Calculated properties

Calculations on HfWSi$_{2}$O$_{8}$ [Imm2] (+1% biaxial strain in the (001) plane) with r²SCAN yield a distance from Hf to its farthest first-shell neighbor of 2.185 Å and a lattice strain Δd/d$_{0}$ of the (001) planes of -0.530 %.
Calculations on ordered Hf$_{0.4}$Zr$_{0.6}$Se$_{2}$ [C2/m] (+1.5% uniaxial strain along [010]) with GGA-PBE yield a distance from Hf to its farthest first-shell neighbor of 2.941 Å and a mean transverse strain ε$_{trans}$ of -0.531 %.
Calculations on monoclinic hafnia (+0.8% uniaxial strain along [010]) with GGA-PBE yield a distance from Hf to its farthest first-shell neighbor of 2.277 Å and a mean transverse strain ε$_{trans}$ of -0.314 %.
With LDA, we obtain for HfVO4 [Pmc21] (+1% uniaxial strain along [001]) a distance from Hf to its farthest first-shell neighbor of 2.089 Å.
Calculations on monoclinic SrHfRu$_{4}$Si$_{4}$ [No. 12] ((010) biaxial strain, ε = +1.6%) with GGA-PBEsol yield a distance from Hf to its farthest first-shell neighbor of 3.538 Å and a lattice strain Δd/d$_{0}$ of the (010) planes of -1.473 %.
With PBE+D3(BJ), we obtain for α-hafnium nitride bromide a distance from Hf to its farthest first-shell neighbor of 2.128 Å.
Calculations on HfGe2Si3N8 [Pm] (+0.8% biaxial strain in the (100) plane) with GGA-PBEsol yield a distance from Hf to its farthest first-shell neighbor of 2.037 Å and a lattice strain Δd/d$_{0}$ of the (100) planes of -0.599 %.
Calculations on ordered Hf$_{0.25}$Zr$_{0.75}$O$_{2}$ [Pmm2] (+1.6% biaxial strain in the (100) plane) with GGA-PBE yield a distance from Hf to its farthest first-shell neighbor of 2.080 Å and a lattice strain Δd/d$_{0}$ of the (100) planes of -1.249 %.
With GGA-PBEsol, we obtain for Ru$_{2}$CoHf$_{3}$B$_{3}$ [Amm2] a distance from Hf to its farthest first-shell neighbor of 2.796 Å.
With GGA-PBEsol, we obtain for HfSi$_{3}$CGe$_{3}$ [Pmm2] (-2% biaxial strain in the (100) plane) a distance from Hf to its farthest first-shell neighbor of 2.168 Å and a lattice strain Δd/d$_{0}$ of the (100) planes of 1.563 %.
Calculations on NbZrHfN$_{3}$ [Imm2] (-1% uniaxial strain along [100]) with GGA-PBEsol yield a distance from Hf to its farthest first-shell neighbor of 2.230 Å and a mean transverse strain ε$_{trans}$ of 0.298 %.
With r²SCAN, we obtain for Ir$_{2}$TiHfSi$_{4}$ [Pm] (at 6 GPa) a distance from Hf to its farthest first-shell neighbor of 2.979 Å and a relative change in volume ΔV/V$_{0}$ of -3.187 %.